Calculated properties

Formula & Symmetry & Theory & Remark & Result \\
\hline
magnesium niobium oxide MgNb₃O₆ & C2/m & r2SCAN & - & max. atomic moment 0.23 μ_B; net magnetization 0.10 T; spin polarization ratio at the Fermi energy (absolute value) 85 %; energy of the lowest non-ferromagnetic order relative to the ferromagnetic state 1 meV per magnetic atom \\
magnesium technetium hydride Mg₂TcH₇ & I4/mmm & r2SCAN & the magnetic order is undecided & max. atomic moment 0.24 μ_B; net magnetization 0.11 T; spin polarization ratio at the Fermi energy (absolute value) 31 %; energy of the lowest non-ferromagnetic order relative to the ferromagnetic state 0.0 meV per magnetic atom \\
La2BCO2 & I4mm & r2SCAN & - & max. atomic moment 0.15 μ_B \\
MgTi6N3 & R-3m & r2SCAN & - & max. atomic moment 0.12 μ_B; net magnetization 0.10 T; spin polarization ratio at the Fermi energy (absolute value) 29 %; energy of the lowest non-ferromagnetic order relative to the ferromagnetic state 4 meV per magnetic atom \\
lanthanum gadolinium copper oxide LaGdCuO₄ & I4mm & r2SCAN & - & max. atomic moment 6.85 μ_B; net magnetization 0.00 T; energy of the lowest non-ferromagnetic order relative to the ferromagnetic state -45 meV per magnetic atom \\
intermetallic NpRh₂Al₂ & I4/mmm & PBE & - & max. atomic moment 3.57 μ_B; net magnetization 0.00 T; spin polarization ratio at the Fermi energy (absolute value) 0.0 %; energy of the lowest non-ferromagnetic order relative to the ferromagnetic state -39 meV per magnetic atom \\
thallium nickelate & R3 & r2SCAN & - & max. atomic moment 1.42 μ_B; net magnetization 0.00 T; energy of the lowest non-ferromagnetic order relative to the ferromagnetic state -7 meV per magnetic atom \\
uranium titanium nitride UTi₂N₂ & P-3m1 & r2SCAN & - & max. atomic moment 1.14 μ_B; net magnetization 0.07 T; spin polarization ratio at the Fermi energy (absolute value) 39 %; energy of the lowest non-ferromagnetic order relative to the ferromagnetic state 69 meV per magnetic atom \\